DFT results

ordered ZnSe₀.₂₅Te₀.₇₅ in Pmm2 by LDA => ΔEf -0.5 eV per atom
Cs₂CrCl₄ (cesium tetrachlorochromate(II)) in I4/mmm, biaxially strained by +2% in the (001) plane by PBE => total magnetic moment per atom 0.6 μB per atom
Ge₃N₄ (germanium nitride) in P31c by HSE06@PBE => theoretical bandgap energy 3.4 eV
O6 Pb1 Sn1 Zr2 in Pmm2 by PBE => theoretical bandgap energy 1.7 eV
ordered ZnS₀.₅Se₀.₅ in P4̄m2, (001) plane strained biaxially by +1.5%, remaining dimensions unchanged by Stillinger-Weber (force field) => lowest q = 0 optical phonon frequency ν_opt (minus sign if imaginary) 138.2 cm^-1
Hf1 O6 Pb2 Ti1 in Pmm2, biaxially strained by +1.6% in the (001) plane by MS2 (remark: doubtful) => directional harmonic mean hole mass ⟨1/mh*⟩⁻¹ 0.560 m0
Fe5B2Ge in I4/mcm by PBE => total magnetic moment per atom 1.1 μB per atom
ordered GaSe₀.₂₅S₀.₇₅ in P3m1, biaxially strained by +1.5% in the (0001) plane by HSE06@PBE => theoretical lowest direct bandgap 1.852 eV